With HSE06 hybrid DFT, we obtain for Fe_Ga with added H near the a-HfO2/a-InGaZnO4 interface (2.9 Å into the amorphous InGaZnO4 from interface 1) (remark: one site in one model; not checked against measurements) a ΔE_pass relative to H2 molecules, E_F at mid-gap of a-InGaZnO4 (negative = exothermic) of -2.12 eV.
With r2SCAN meta-GGA, we obtain for strontium interstitial in amorphous Ta2O5 (charge +2, mean over cells) (remark: not checked against measurements; a learned potential made the glass; a lower path may be missing) a migration barrier over 10 Å from the lowest-energy site of 3.04 eV.
With r2SCAN meta-GGA, we obtain for a Ge dangling bond (backed by three Ge) with added F near the interface of GeO2 on Ge(001) (1.5 Å into the Ge from interface 2) (remark: one site in one model; the site was built around H, so may be tight; a lower structure may be missing; not checked against measurements) an energy released on binding a free F atom, with the defect in charge state 0 both before and after of 4.72 eV, a binding energy relative to an isolated F atom with the Fermi level at the Ge valence band maximum (positive = bound) of 4.55 eV, a binding energy E_b with respect to a free F atom (E_F at Ge mid-gap, E_b > 0 if bound) of 4.42 eV and a binding energy referenced to a single F atom in vacuum (n-type limit with E_F at the Ge CBM, positive for exothermic binding) of 4.29 eV.
With ωB97M-V/SMD//B3LYP-D4 with no outer waters, we obtain for [WF4(OH)(H2O)]⁻(aq) (octahedral, triplet) a smallest WBI between W and a bonded F atom of 0.52, a largest Wiberg index of any bond between tungsten and fluorine of 0.57, a WBI(W–OH) of 0.79 and a W–OH2 Wiberg bond index of 0.32.
With HSE06 hybrid DFT, we obtain for interstitial Ru in InAlP2 (space group P-4m2) (remark: a lower state may be missing; this method missed its lab check on levels) a luminescence band width at room temperature for capture of an electron by the defect with charge +1 of 0.29 eV.
Calculations on the surface step Al(CH3)2BrCl* + ZrBr3* → Zr(CH3)Br3* + Al(CH3)BrCl* at the Al-terminated (110) facet of D0_23-type ZrAl3 with RPBE//rev-vdW-DF2 (remark: further bonds break past the saddle) yield an activation energy relative to the separately adsorbed reactants of 1.83 eV.
Calculations on an N atom (in C7H14HfN3; bonded to 2 C and Hf; accepting an H bond from O) of the adsorbed product of the step O-Hf(C5H5)(NMe2)2* + N2H4 → O-Hf(C5H5)(NMe2)(NHNH2)* + HNMe2 (earlier: HfCp(NMe2)3 binds at O-H and loses NMe2 as HNMe2) on α-cristobalite SiO2(101) with 4.9 single silanols per nm² (coverage 0.61 per nm²) with r2SCAN ΔSCF on r2SCAN+rVV10 geometries (remark: its lab check passed, but had no case like this; the product may have lower forms) yield an E_B(N 1s) (adsorbate-free surface E_vac = 0, calibrated to one experimental line) of 403.56 eV.
Calculations on an In atom (bonded to 6 O; 3.39 Å from the defect) at an O vacancy holding two H (charge 0; as two H on metals; the missing O was bonded to 3 In and 1 Ga; nearest metals In at 2.1 Å, Ga at 2.2 Å, In at 2.3 Å, In at 2.4 Å and In at 3.3 Å) in indium gallium oxide (amorphous, 3 In per 1 Ga) with LAK on r2SCAN geometries (remark: such values missed their lab check, which had only other elements; a learned potential made the glass) yield a C_Q (e²qQ/h) of ¹¹⁵In of 117 MHz.
With r2SCAN on HSE06 geometries, we obtain for a complex of a Zn-on-Al substitution and H at an interstitial site in wurtzite AlN (charge -1, spin 1/2, about Cs symmetry, nucleus: N with 4 Al at 1.88 to 1.91 Å, 2.33 Å from the atom with the most spin) (remark: this charge is never the stable one; in a test radical the isotropic part was over 25% off the all-electron value) an isotropic hyperfine parameter A_iso of ¹⁴N of 9.95 MHz and a ¹⁴N anisotropic hyperfine constant b (A∥ = a + 2b) of 3.06 MHz.
With TASK, we obtain for S on As's site with added H near the interface of Al2O3 on As-terminated In0.5Ga0.5As(001) (4.0 Å into the In0.5Ga0.5As from interface 1, the upper As-terminated (001) face of In0.5Ga0.5As against Al2O3) (remark: one site in one model; its depth differs with its charge; the same calculation in HSE06 missed its lab check) a (+2/0) charge transition level above the VBM of In0.5Ga0.5As of 0.00 eV.
Calculations on fluorine incorporated in place of oxygen in an amorphous Ga-Zn-O network (Ga-to-Zn ratio of 1 to 1) (at an O site originally bonded to Ga at 1.92 Å, Ga at 1.96 Å, Zn at 2.00 Å, Zn at 2.21 Å) with HSE06 hybrid DFT (remark: a learned potential made the glass; not checked against measurements; one site in one model) yield a (+/−) charge transition level below the CBM of -0.30 eV.
Calculations on In-N bond breaking by HCl(aq) in InN modeled as an InCl2(H2O)-NHIn(OH)2(H2O) cluster (3 further explicit waters, etchant at 1 mol/L, its parts already together, a path on which the metal first binds the new group) with ωB97M-V/C-PCM//B3LYP-D4 (remark: this method missed its lab check; the change with temperature is unreliable; the metal has fewer neighbors than in many solids, so may react far more easily than its film; the metal may hold too few waters; ωB97M-V's barriers on metals are below measured ones; forms with a further bridge, which can be much lower, were left out) yield a log10 of the Eyring rate constant per bond (s⁻¹) at 80 °C and 1 M preassociated etchant of 2.4.